Computed values

crystal; system; method; remark; surface stress along the cell's 7.26 Å edge (positive if tensile) [N/m]; surface stress perpendicular to the cell's 7.26 Å edge (positive if tensile) [N/m]; magnitude of the shear surface stress along the cell's 7.26 Å edge [N/m]
free-standing (111) slab of monoclinic (P21/c) HfO₂ with 8 cation layers; zero adsorbate coverage; r2SCAN+rVV10; not checked against measurements; 4.87; 2.15; 1.43